Computed values

[HISS+SOC] SrCuBiSe3 [P21/m], (010) surface, 4.1 Å film: electron affinity = 3.3 eV
[r²SCAN] SrZnO2 [Pnma], (010) surface, 8.3 Å film: electron affinity = 2.3 eV
[SG4] indium iodide (InI2) [Pnna], (001) facet, 16.6-Å-thick slab: electron affinity = 4.0 eV
[r²SCAN] magnesium niobium oxide (Mg2Nb2O7) [C2/m], (010) facet, 8.7-Å-thick slab: electron affinity = 3.2 eV
[HISS] lead tin sulfide (PbSnS2) [P21/c], freestanding sheet, 3 monolayers: electron affinity = 2.9 eV
[r²SCAN] (11-20)-oriented C1 S1 Y2 surface [P63/mmc], 9.2-Å-thick slab: electron affinity = 3.0 eV
[PBEsol] Mg2Zn3SSe4 [R3m], (11-20) surface, 6.0 Å film: electron affinity = 3.5 eV
[rVV10] indium gallium selenide (InGaSe3) [P21/m], freestanding sheet, 1-layer-thick film (remark: doubtful): electron affinity = 4.8 eV